DFT results

compound & case & method & remark & static electronic polarizability (αxx + αyy + αzz)/3 [Å^3] \\
\hline
gaseous Cr(CO)5(PH3) & name: pentacarbonyl(phosphine)chromium & ωB97M-V without VV10//ωB97X-D3(BJ) & not checked against measurements & 20.2 \\